| Formula | Space group | Functional | Remark | Magnetization M [μB per atom] |
|---|---|---|---|---|
| BaGeOS$_2$ | P2$_1$2$_1$2$_1$, no. 19 | r2SCAN+rVV10 | - | 0.00 |
| Ag3Al | Pm-3m | DFT-r2SCAN | - | 0.00 |
| RaSiI$_6$ | C2/c, no. 15 | r2SCAN+rVV10 | - | 0.00 |
| RuReCl$_6$ | P$\bar{3}$1m, no. 162 | DFT-r2SCAN | - | 0.00 |
| CuZn$_2$InS$_4$ | P$\bar{4}$m2, no. 115 | DFT-HSE06 | - | 0.00 |
| Na$_2$U$_3$F$_{12}$ | P3, no. 143 | DFT-PBEsol | the magnetic order is undecided | 0.47 |
| Rb$_2$LiMoCl$_6$ | P$\bar{6}$m2, no. 187 | r2SCAN+U+rVV10 | - | 0.00 |
| Sr18Dy7Ga5O36 | P-3 | DFT-HSE06 | 4f moments left out | 0.00 |
| La$_2$Au$_3$Al$_5$ | Ibam, no. 72 | DFT-PBEsol | - | 0.00 |
| LiNbN2 | P2/c | r2SCAN+rVV10 | - | 0.00 |
| Cs2Tl3I5Br2 | Amm2 | r2SCAN+rVV10 | - | 0.00 |
| TlCu$_2$Te$_2$ | I4/mmm, no. 139 | r2SCAN+rVV10 | - | 0.00 |
| FePCl8 | F-43m | DFT-PBE | - | 0.00 |
| MgZrF$_6$ | P312, no. 149 | r2SCAN0 | - | 0.00 |
| Cu$_2$B$_3$S$_4$ | R3m, no. 160 | DFT-PBE | - | 0.00 |
| Cs5CuNi2O8 | Immm | r2SCAN+U | - | 0.00 |